Calculated properties

[r²SCAN] As3B4P [Cm]: average ε∞ = 9.049, isotropically averaged refractive index n(λ → ∞) = 3.008